Simulation summary

r²SCAN run on Mn substituting for Al at the Σ11 (113)[1-10] symmetric tilt grain boundary in L12 Al3Sc, substituting for Al 2.5 Å from the boundary plane, one solute atom per 1.11 nm² (remark: not checked against measurements) finished: solute segregation energy, referenced to a substitutional site in bulk Al3Sc (negative values favour segregation) = 0.11 eV